Compound  Space group  System  Functional  Result
Zn5Ti4Hf  P4/mmm  -  r2SCAN meta-GGA  cell volume per atom 15.7 Å³ per atom
Pd2Sc2Ge3  Cmcm  (110) slab, 7.8 Å thick film  r2SCAN meta-GGA  mean density of states in a window of roughly ±0.2 eV centred on EF 0.562 states/eV per atom